First-principles data

When a Mg_Co center in Heusler NbCo2Al (25% Mg) is calculated with PBEsol, the density of states within about 0.4 eV of the Fermi level is 0.639 states/eV per atom, the spin polarisation near the Fermi level is -15.42 %, the net spin moment of the cell is 1.668 μB and the largest spin moment on one atom is 0.978 μB.
We ran HSE12 on the lutetium iron germanide LuFe4Ge2 (space group P4_2/mnm, #136) and found that its calculated band gap is 0.0 eV.
We ran PBEsol on the (11-20) surface of In2GaPSb2 (space group P3m1) (6.5 Å film) and found that its surface energy is 0.5 J/m2.
We ran MS-B86bl on a V_Zr^0 center (site 1 of 2) in zirconium niobium carbide Zr3NbC4 (space group Cmmm, #65) (32-atom cell, from the pure elements) (remark: doubtful: it includes the strain energy of another functional's geometry) and found that its defect formation energy is 7.6 eV.
We ran r2SCAN on an Al_Ga center in Ba-Au-Zn-Ga compound Ba2Au6ZnGa (space group R-3m, #166) (1 in 4) and found that its density of states within about 0.4 eV of the Fermi level is 0.395 states/eV per atom.
When a neutral La vacancy (17-fold site) in La2RhPtZn4 (space group Amm2) (32-atom cell) is calculated with r2SCAN, the density of states within about 0.4 eV of the Fermi level is 0.476 states/eV per atom.
We ran r2SCAN on the Ag-Sn compound AgSn4 (space group Ccce, #68) and found that its lattice constant a is 6.469 Å, its lattice constant b is 12.28 Å, its lattice constant c is 6.484 Å, its density is 7.515 g/cm³, its mean distance to the nearest neighbour is 2.909 Å and its mean distance from Ag to its 8 nearest neighbours is 2.910 Å.
When a Sn_Al center in silver gallium aluminum selenide Ag2GaAlSe4 (space group I-4, #82) (1 in 4) is calculated with PBEsol, the substitution energy is 1.9 eV.
When a Mn_i^0 center in Na-Mn-Bi compound NaMnBi (space group P4/nmm, #129) (24-atom cell) is calculated with PBEsol, the largest shift of a host atom is 1.095 Å.
We ran LDA on a Bi_S center in stannite Ag2CdSnS4 (1 in 16) (remark: doubtful) and found that its net spin moment of the cell is 0.409 μB and its largest spin moment on one atom is 0.094 μB.
We ran BEEF-vdW on a Ge_Al center (next to 6 Al, 2 Pt and 6 Rh) in Rh-Pt-Al compound Rh5PtAl6 (space group C2/m, #12) (1 in 18) and found that its density of states within about 0.4 eV of the Fermi level is 0.341 states/eV per atom.
When a (111)-oriented slab of Yb-Pb compound YbPb3 (about 8 Å thick, with Pd for the outermost Pb) is calculated with HISS, the work function is 3.4 eV.
We ran r2SCAN on the (110) surface of Ti-Co-Ni-Cu compound TiCoNiCu (space group P4mm, #99) (4.2 Å film) and found that its density of states within about 0.2 eV of the Fermi level is 0.710 states/eV per atom and its spin polarisation near the Fermi level is -21.36 %.
We ran r2SCAN on the (100) surface of Ti2Si (space group I4/mcm) (15.2 Å film) and found that its work function is 2.9 eV.
We ran PBEsol on the (100) surface of RuSn2 (space group I4/mcm) (9.5 Å film) and found that its density of states within about 0.2 eV of the Fermi level is 0.767 states/eV per atom.
When the (001) surface of HfPd2Au6 (space group C2/m) (12.3 Å film) is calculated with HSE06, the work function is 4.7 eV.
When the (101) surface of Ti-Ta-Nb compound TiTa4Nb5 (space group P4/mmm, #123) (9.6 Å film) is calculated with r2SCAN, the mean distance to the nearest neighbour is 2.742 Å, the distance between the film's outermost nuclei is 8.619 Å and the shortest distance between two atoms is 2.652 Å.
We ran HSEsol on In substituting for Sn (site 1 of 3) in AuSn4Sb3 (space group Pmn21) (1 in 16) and found that its density of states within about 0.4 eV of the Fermi level is 0.183 states/eV per atom.
When the (101) surface of ScV2Ga4 (space group I4/mmm) (12.0 Å film) is calculated with r2SCAN+D3(BJ)-ATM, the density of states within about 0.2 eV of the Fermi level is 0.696 states/eV per atom.
When a 2D slab of cobalt iodide CoI3 (space group C2/m, #12) (3 layers) is calculated with LDA, the electron affinity is 5.0 eV.
We ran PBEsol on the (10-10) surface of IrPt2 (space group P-3m1) (12.0 Å film) and found that its density of states within about 0.2 eV of the Fermi level is 1.540 states/eV per atom.
We ran PBEsol on the (010) surface of V-W-Ru compound V3WRu2 (space group Cmmm, #65) (6.4 Å film) and found that its surface energy is 3.3 J/m2.
When a sheet of Zr2S3Se (space group C2/m) (2 layers) is calculated with HSE06+D3, the cleavage energy is 0.2 J/m2.
We ran HSE12 on a (10-11)-oriented slab of rubidium hafnium chloride (Rb2HfCl6) (about 12 Å thick ({111} on the underlying cubic axes), with Cs for the outermost Rb) and found that its calculated smallest direct gap is 6.001 eV.